We ran DFT (PBEsol) on In5GaSbAs5 (Cm) and found that its enthalpy of mixing ΔH_mix from the Cm end members In5GaAs6 and In5GaSb6 is 9.310 meV/atom.